Computed values

hybrid DFT (HSE06) gives a (010)-oriented Ba2Au2Sn surface (No. 71) (film thickness 9.6 Å) (remark: doubtful: it includes the strain energy of another functional's geometry) a γ_surf of 0.45 J m⁻². r2SCAN+SOC predicts that Zr2NbBi (No. 123) has a DOS within ~0.2 eV of EF of 0.594 states/eV per atom and a mean carrier speed at the Fermi energy of 4.227 10⁵ m/s. PBEsol+DMFT gives Al substituting for Si in Mn2FeSi (I4/mmm) (1 in 8) a long-time d-shell moment in the paramagnet (maximum over sites) of 2.404 Bohr magnetons and a maximum equal-time d-shell moment of 2.836 Bohr magnetons. hybrid DFT (HSE06) gives the neutral point defect v_Mg in MgYScAl (No. 216) (32-site supercell, all Δμ = 0 relative to the elemental phases) (remark: doubtful: it includes the strain energy of another functional's geometry) a formation energy E_f of 0.82 eV. HLE17 predicts that the point defect Ge_Bi in demicheleite-(Cl) (BiSCl) (substituted fraction x = 1/8) has a net spin magnetic moment per cell of 0.998 Bohr magnetons and a max. atomic spin moment ms of 0.291 Bohr magnetons. DFT (r2SCAN) gives a (100)-oriented BaScAu surface (No. 129) (film thickness 9.6 Å) a γ_surf of 0.73 J m⁻². hybrid DFT (HSE06) predicts that the point defect Sn_Sb (site 1 of 2) in Sc8BiSb5 (No. 82) (substituted fraction x = 1/10) (remark: doubtful: it includes the strain energy of another functional's geometry) has an energy of substitution of 0.63 eV. r2SCAN+SOC gives the point defect Cd_Cu (next to 2 Al, 6 Cu and 4 Pt) in Pt4Cu5Al (No. 2) (substituted fraction x = 1/15) a DOS within ~0.4 eV of EF of 0.344 states/eV per atom.